1. monoclinic RbLaC2O6 in C2/c: r²SCAN+SOC valence-band spin splitting Δ$_v$ 0.00 meV, linear spin-splitting coefficient for holes 0.00 eV Å, conduction band spin-splitting energy 0.00 meV, CB spin-splitting coefficient α 0.00 eV Å